When a film, in (100) orientation, of AgCu2Sn (thickness t ≈ 9 Å (ordered-cell indices)) is calculated with DFT (PBE), the electron work function is 4.48 eV.